Calculated properties

Q: What does BLYP give for Rh replacing In in Ni-In compound Ni<sub>3</sub>In (P6<sub>3</sub>/mmc) (1 in 6)?
A: The density of states within about 0.4 eV of the Fermi energy is 1.248 states/eV per atom and the largest local spin magnetic moment μ<sub>spin</sub> is 0.321 μ_B.

Q: What does rVV10 give for a neutral Pd vacancy in manganese palladium phosphide (MnPdP) (P4/nmm) (24-atom cell)?
A: The density of states within about 0.4 eV of the Fermi energy is 0.549 states/eV per atom, the spin polarisation of the electronic states near the Fermi level is -33.15 %, the total spin magnetic moment of the cell is 15.03 μ_B and the largest local spin magnetic moment μ<sub>spin</sub> is 1.956 μ_B.

Q: What does mBEEF give for iron cobalt indium nitride (FeCo<sub>2</sub>InN) (P2/m)?
A: The density of states within about 0.4 eV of the Fermi energy is 0.408 states/eV per atom, the spin polarisation of the electronic states near the Fermi level is -52.18 % and the largest local spin magnetic moment μ<sub>spin</sub> is 2.335 μ_B.

Task: estimate the LDA result for L12 Cu<sub>3</sub>Pt.
Answer: density of states within about 0.4 eV of the Fermi energy 0.484 states/eV per atom

Task: estimate the HISS result for Cd substituting for Cu (next to 2 Al, 6 Cu and 4 Pt) in Pt4Cu5Al (P-1) (1 in 15).
Answer: density of states within about 0.4 eV of the Fermi energy 0.203 states/eV per atom

Q: What does LDA give for a neutral Ti interstitial in Ti5Al2N3 (R-3m) (40-atom cell)?
A: The density of states within about 0.4 eV of the Fermi energy is 0.507 states/eV per atom.

Q: What does WC give for Au replacing Pd (next to 7 Mg, 6 Pd and 1 Sn) in Mg-Pd-Sn compound Mg<sub>5</sub>Pd<sub>6</sub>Sn (P2/m) (1 in 12)?
A: The density of states within about 0.4 eV of the Fermi energy is 0.367 states/eV per atom.

Q: What does HSE12s give for the Ca-Ni-Au compound CaNi<sub>4</sub>Au<sub>8</sub> (C2/m)?
A: The density of states within about 0.4 eV of the Fermi energy is 0.383 states/eV per atom.